Calculated properties

GaMe3 adsorbed on bare InP(110), coverage 0.68 per nm², intact
functional: RPBE-D3//r2SCAN+rVV10
remark: the same calculation in r2SCAN+rVV10 missed its lab check; at best metastable, as a reacted form is lower in r2SCAN+rVV10
ΔE_ads (negative means binding): -0.90 eV

HNMe2 adsorbed on 4H-SiC(0001), with one H on each top Si atom, not dissociated, surface concentration 1.02E14 cm-2
functional: rev-vdW-DF2//r2SCAN+rVV10
remark: not checked against measurements
ΔE_ads (negative means binding): -0.24 eV

Al(CH2CHCH2)I2 adsorbed on Al/Ni-terminated NiAl(110)
functional: r2SCAN+rVV10//rev-vdW-DF2
remark: the same calculation in rev-vdW-DF2 missed its lab check; a bond is so stretched that an adsorbate may be little more than its pieces; some starts fell apart, so it may be short-lived
binding energy to the surface (negative if bound): -2.59 eV
formation energy w.r.t. Al(s) + CH4(g) + HI(g) + H2(g): -0.85 eV

CH3 adsorbed on Mo(110) precovered with 7.1 CH3 per nm², 1.12 nm² cell
functional: rev-vdW-DF2
remark: this method missed its lab check on clean surfaces
binding energy to the surface (negative if bound): -1.90 eV
adsorption energy penalty vs. the clean surface (positive = weaker binding): 0.78 eV

AlMe3 adsorbed on bare wurtzite ZnO(10-10), not dissociated, surface concentration 0.75E14 cm-2
functional: ωB97M-V//r2SCAN+rVV10
remark: not checked against measurements; counts from the monomer, though the vapour can be largely dimers; at best metastable, as a reacted form is lower in r2SCAN+rVV10
ΔE_ads (negative means binding): -2.50 eV

Al(NMe2)3 adsorbed on Ru(0001), with a full layer of H in fcc hollows, not dissociated, surface concentration 0.99E14 cm-2
functional: r2SCAN+rVV10
remark: not checked against measurements; counts from the monomer, though the vapour can be largely dimers; a bond of the surface opens
ΔE_ads (negative means binding): -1.19 eV

CHF3 on free-standing monolayer MoS2 with 1/16 of the top-layer S atoms removed, not dissociated, surface concentration 0.72E14 cm-2
functional: RPBE-D3//r2SCAN+rVV10
remark: not checked against measurements
ΔE_ads (negative means binding): -0.18 eV

atomic H adsorbed on Si0.5Ge0.5(100), with OH on each dimer's Si and H on its Ge, on alternate sides of the row, adsorbate loading of 0.82 per nm²
functional: r2SCAN+rVV10
remark: not checked against measurements; one random arrangement of the alloy; a bond of the surface opens
ΔE_ads (negative means binding): -1.53 eV
adsorption energy relative to ½ H2: 0.81 eV

NF3 adsorbed on a bare TiSi2 (C54) (001) slab, not dissociated, surface concentration 0.64E14 cm-2
functional: r2SCAN+rVV10
remark: not checked against measurements; the thin slab distorts; the surface is metastable, as it has a lower form; at best metastable, as a reacted form is lower in r2SCAN+rVV10
ΔE_ads (negative means binding): -0.57 eV

WO2Br on the (110) surface of tungsten
functional: optB88-vdW//rev-vdW-DF2
remark: the same calculation in rev-vdW-DF2 missed its lab check
binding energy to the surface (negative if bound): -5.31 eV
formation energy w.r.t. W(s) + HBr(g) + H2O(g) + H2(g): -3.93 eV

Al(NMe2)3 adsorbed on bare Ir(111), not dissociated, surface concentration 0.98E14 cm-2
functional: vdW-DF2
remark: the same calculation in r2SCAN+rVV10 missed its lab check; counts from the monomer, though the vapour can be largely dimers
ΔE_ads (negative means binding): -2.16 eV

atomic S adsorbed on bare Ge(100), with buckled dimers (p(2×2)), coverage 0.78 per nm²
functional: RPBE-D3//r2SCAN+rVV10
remark: the same calculation in r2SCAN+rVV10 missed its lab check
ΔE_ads (negative means binding): -3.64 eV

HCHO on α-quartz SiO2(0001) with 9.7 geminal silanols per nm², not dissociated, surface concentration 0.70E14 cm-2
functional: rev-vdW-DF2//r2SCAN+rVV10
remark: the same calculation in r2SCAN+rVV10 missed its lab check; at best metastable, as a reacted form is lower in r2SCAN+rVV10
ΔE_ads (negative means binding): -0.32 eV

atomic H adsorbed on chlorinated α-Al2O3(0001), with 5.1 terminal Cl and 5.1 bridging OH per nm², adsorbate loading of 0.73 per nm²
functional: r2SCAN+rVV10
remark: not checked against measurements
ΔE_ads (negative means binding): -0.22 eV
adsorption energy relative to ½ H2: 2.11 eV

RuF4 on Al-terminated RuAl(100) with 7.4 C atoms per nm² preadsorbed, supercell area of 1.07 nm²
functional: rev-vdW-DF2
remark: this method missed its lab check on clean surfaces; the surface itself rearranges; the layer rearranges into a lower form than its reference; the layer has a lower arrangement that the search missed; the search may have missed a lower arrangement of the layer
binding energy to the surface (negative if bound): -6.97 eV
adsorption energy penalty vs. the clean surface (positive = weaker binding): 1.41 eV

MoCl5 on a tetragonal MoSi2(110) surface terminated by both Mo and Si atoms
functional: rev-vdW-DF2
remark: this method missed its lab check
binding energy to the surface (negative if bound): -5.80 eV
E_f [reference phases: Mo(s), HCl(g), H2(g)]: -6.47 eV

Hf(OMe)4 adsorbed on amorphous Si3N4 with 4.3 NH2 and 4.3 NH per nm², not dissociated, surface concentration 0.86E14 cm-2
functional: HSE06-D3//r2SCAN+rVV10
remark: not checked against measurements; one small patch, and a learned potential made the glass; counts from the monomer, though the vapour can be largely dimers; the surface is metastable, as it has a lower form
ΔE_ads (negative means binding): -2.27 eV

HCOOH on Cl-precovered Rh(111) (6.0 Cl/nm²), supercell area of 1.01 nm²
functional: rev-vdW-DF2
remark: this method missed its lab check on clean surfaces
binding energy to the surface (negative if bound): -0.69 eV

SiH2Cl2 on Ni/Si-terminated NiSi(111)
functional: optB88-vdW//rev-vdW-DF2
remark: the same calculation in rev-vdW-DF2 missed its lab check
binding energy to the surface (negative if bound): -0.49 eV
reaction energy to form it from the gases HCl, SiH4 and H2: -2.13 eV

O3 adsorbed on the clean m-HfO2(001) surface, not dissociated, surface concentration 0.95E14 cm-2
functional: r2SCAN+rVV10
remark: the surface is metastable, as it has a lower form; at best metastable, as a reacted form is lower in r2SCAN+rVV10; a bond of the surface opens
ΔE_ads (negative means binding): -1.88 eV

Mo(CO)6(ads) on surface-fluorinated monoclinic-phase ZrO2(-111) with 18.0 F per 100 Å², not dissociated, surface concentration 0.75E14 cm-2
functional: r2SCAN+rVV10
remark: not checked against measurements; the surface is metastable, as it has a lower form; a bond of the surface opens
ΔE_ads (negative means binding): -0.68 eV

SiI2/RuSi(110) (CsCl-type, Ru/Si-terminated)
functional: RPBE//rev-vdW-DF2
remark: the same calculation in rev-vdW-DF2 missed its lab check; some starts fell apart, so it may be short-lived
binding energy to the surface (negative if bound): -1.45 eV
reaction energy to form it from the gases HI, SiH4 and H2: -1.48 eV

tricarbonyl(2,3-dimethylbutadiene)ruthenium adsorbed on bare θ-TaN(0001), ending in Ta, not dissociated, surface concentration 1.12E14 cm-2
functional: rev-vdW-DF2
remark: the same calculation in r2SCAN+rVV10 missed its lab check; the surface is metastable, as it has a lower form
ΔE_ads (negative means binding): -7.23 eV

I2 adspecies on the Si termination of CoSi2(111)
functional: RPBE//rev-vdW-DF2
remark: the same calculation in rev-vdW-DF2 missed its lab check; some starts fell apart, so it may be short-lived
binding energy to the surface (negative if bound): -0.55 eV
formation energy referenced to gas-phase HI and H2: -0.47 eV

SiH3OC(CF3)(CHC(CF3)(O)) on Cu(111)
functional: RPBE//rev-vdW-DF2
remark: the same calculation in rev-vdW-DF2 missed its lab check
binding energy to the surface (negative if bound): 1.41 eV
formation energy with gas-phase H2O, CH4, SiH4, HF and H2 molecules as reference: 12.72 eV

Si-terminated HfSi(210) slab with Si2H6 adsorbed (bulk axes b < c < a)
functional: rev-vdW-DF2
remark: this method missed its lab check
binding energy to the surface (negative if bound): -1.70 eV
formation energy referenced to gas-phase SiH4 and H2: -1.59 eV

pyridine adsorbed on bare Cu2O(111), not dissociated, surface concentration 0.81E14 cm-2
functional: HSE06-D3//r2SCAN+rVV10
ΔE_ads (negative means binding): -1.92 eV

TiCl4/chlorinated rutile-TiO2(110) (Cl_t 2.6 nm⁻², Cl_br 2.6 nm⁻²), not dissociated, surface concentration 0.87E14 cm-2
functional: RPBE-D3//r2SCAN+rVV10
remark: not checked against measurements; depends on the slab's thickness
ΔE_ads (negative means binding): -0.35 eV

HfCl4 on clean Si(100)-p(2×2) with buckled dimers, not dissociated, surface concentration 0.85E14 cm-2
functional: rev-vdW-DF2//r2SCAN+rVV10
remark: the same calculation in r2SCAN+rVV10 missed its lab check; at best metastable, as a reacted form is lower in r2SCAN+rVV10
ΔE_ads (negative means binding): -1.37 eV

NH3/GaN(0001) with OH and H2O on the top-layer Ga atoms in a 3:1 ratio, not dissociated, surface concentration 0.95E14 cm-2
functional: ωB97M-V//r2SCAN+rVV10
remark: not checked against measurements; the slab has an unscreened polarization field; the surface is metastable, as it has a lower form; at best metastable, as a reacted form is lower in r2SCAN+rVV10
ΔE_ads (negative means binding): -0.49 eV

SiMeCl3 adsorbed on TiN(111), with a full layer of NH in the places of the next N, not dissociated, surface concentration 1.08E14 cm-2
functional: r2SCAN+rVV10
remark: not checked against measurements; an idealized termination
ΔE_ads (negative means binding): -0.46 eV

benzaldehyde adsorbed on diamond(100)-(2×1), with one H on each dimer atom, not dissociated, surface concentration 0.99E14 cm-2
functional: HSE06-D3//r2SCAN+rVV10
remark: not checked against measurements
ΔE_ads (negative means binding): -0.55 eV